## trigonal Sn$_3$Ge$_5$ (space group P3m1), under 0.5 GPa
PBE results
min. optical phonon freq. at Γ (imag. as negative): 30.00 1/cm

## half-Heusler LiZnAs
rSCAN results
min. optical phonon freq. at Γ (imag. as negative): 179.5 1/cm

## Ge3SSe2 (space group P-3m1)
MACE-MPA-0 (machine-learned potential) results
min. optical phonon freq. at Γ (imag. as negative): -55.15 1/cm

## CrPb2O5 (space group C2/m), -0.8% uniaxial strain along [100]
r2SCAN results
min. optical phonon freq. at Γ (imag. as negative): 40.38 1/cm
mean electronic dielectric constant ε$_∞$: 4.948
polarization-averaged long-wavelength refractive index: 2.224
measured: unstrained CrPb2O5 (phoenicochroite, C2/m): refractive index = 2.65 (at 589 nm, greatest principal value)

## tetragonal YGaN$_2$ (space group P$\bar{4}$m2)
SevenNet-0 (machine-learned potential) results
min. optical phonon freq. at Γ (imag. as negative): 149.7 1/cm

## Ge5Si3 (space group P3m1), at 6 GPa
GFN1-xTB (tight binding) results
min. optical phonon freq. at Γ (imag. as negative): 37.77 1/cm

## orthorhombic Nb$_3$W$_3$Al$_2$ (space group Pmm2)
PET-MAD-S 1.6 (machine-learned potential) results
min. optical phonon freq. at Γ (imag. as negative): 100.2 1/cm

## RbKAu2 (space group Fm-3m), at 1 GPa
PBEsol results
min. optical phonon freq. at Γ (imag. as negative): 36.49 1/cm

## C11b WSi$_2$, -1.5% (100) biaxial strain, out-of-plane dimension fixed
PBEsol results
min. optical phonon freq. at Γ (imag. as negative): 277.1 1/cm

## trigonal Mo$_2$Se$_3$Te (space group P3m1), (0001) plane strained biaxially by +0.75%
PBE+D3(BJ) results
min. optical phonon freq. at Γ (imag. as negative): 29.89 1/cm

## trigonal WMoS$_3$Se (space group P3m1)
PBE+D3(BJ) results
min. optical phonon freq. at Γ (imag. as negative): 32.45 1/cm

## Mg₂AsBr (space group R3m)
LDA results
min. optical phonon freq. at Γ (imag. as negative): 42.40 1/cm